Calculated properties

ATS-type BPO4 at 380 K and 8 bar, Cl2 alone by VASP (PBE-D3) -> heat of adsorption 38.8 kJ/mol, barrier through the crystal 0.976 RT, log10 of the Henry constant in mmol/(g bar) 1.51
cancrinite-type SiO2 at 6 bar and 480 K, SF6 alone by our DFT code (rVV10) -> heat of adsorption 63.3 kJ/mol, barrier through the crystal 0.787 RT
cancrinite-type GeO2 at 6 bar and 320 K, Cl2 alone by our DFT code (r2SCAN-D4) -> heat of adsorption 34.9 kJ/mol